Calculated properties

Crystal & Case & Functional & Remark & Result \\
\hline
GaAs & V_As–H_i pair, charge 0, Cs symmetry & r2SCAN & the cell may be too small & H–Ga bond length at the defect (64-site supercell, single k-point) 1.564 angstrom; net integrated spin magnetization 0 Bohr magnetons \\
In-Ga-Zn oxide (amorphous, 1:1:2 metal atomic ratio) & O atom (bonded to 2 In and 1 Zn; 2.79 Å from the defect) at an O vacancy (charge +2; the missing O was bonded to 1 In and 2 Ga; nearest metals Ga at 1.8 Å, In at 2.4 Å, Ga at 2.7 Å, Ga at 3.2 Å and In at 3.6 Å) & LAK on r2SCAN geometries & such values missed their lab check; a learned potential made the glass & nuclear quadrupole coupling constant C_Q of ¹⁷O 3.92 MHz \\
the gas-phase ligand exchange GaH2F + SiH4 → GaH3 + SiH3F & - & r2SCAN-D4//ωB97X-D3(BJ) & not checked against measurements & Δ‡H at 298 K (singlet PES, referenced to separated reactants) 11.1 kJ mol⁻¹ \\
polar o-phase (Pca21) Hf0.5Zr0.5O2 (101) film with 6 layers of metal ions and vacuum on both sides & polar axis c, Hf and Zr in alternate planes, 1×2 cell, with 1 × (O²⁻ added on the positive face and O²⁻ taken off on the negative face) per 74 Å² cell & one-shot HSE06 on r2SCAN+rVV10 orbitals and geometries & not checked against measurements; the bare film is only metastable & (E − E_bare)/N for N charge pairs placed on the film's surfaces -0.430 eV; ionisation potential shift relative to the clean slab (measured from the bulk valence band maximum, averaged over the two faces) -0.23 eV \\